Computed values

At the rev-vdW-DF2 level, HMe-amd adsorbed on Cu(111) (HMe-amd: N,N'-dimethylacetamidine) shows a d_min(N–Cu), adsorbate N to surface Cu of 2.06 angstrom, a max. C-N bond length (adsorbate) of 1.46 angstrom and an intra-adsorbate C–C bond length of 1.51 angstrom.